Simulation summary

When the aqueous cleavage of the In-O bond of In(OH)2(H2O)-OSn(OH)3 (a cluster model of an oxide of In, Ga, Zn or Sn, such as IGZO or ITO) by F⁻ (3 extra explicit H2O, [etchant] = 1 M, incoming ligand coordinates to the metal first) is calculated with ωB97M-V/SMD//B3LYP-D4 (remark: this method missed its lab check; the metal has fewer neighbors than in many solids, so may react far more easily than its film; the metal may hold too few waters; ωB97M-V's barriers on metals are below measured ones; forms with a further bridge, which can be much lower, were left out), the gas-phase electronic term ΔE‡_gas of the Gibbs energy of activation at 25 °C is -11.2 kJ/mol, the continuum solvation contribution to the Gibbs energy of activation at 25 °C is 49.0 kJ/mol, the zero-point energy contribution to the Gibbs free energy of activation at 25 °C is -0.3 kJ/mol, the ΔH‡_thermal (25 °C, excl. ZPE) is -4.0 kJ/mol and the entropic contribution (−TΔS‡) to the Gibbs free energy of activation at 25 °C is 8.3 kJ/mol. When the reaction Ni* + 2 F* + Si(CH3)3(OCH3)(g) → Ni vacancy + NiF(OCH3)(g) + SiF(CH3)3(g) at a top Ni atom (originally bonded to 5 F) on (110)-oriented NiF₂ surface (surface unit cell of 1.20 nm²) is calculated with ωB97M-V//r2SCAN+rVV10 (remark: r2SCAN+rVV10 missed its lab check on which materials etch), the net reaction energy per atom removed is 5.29 eV.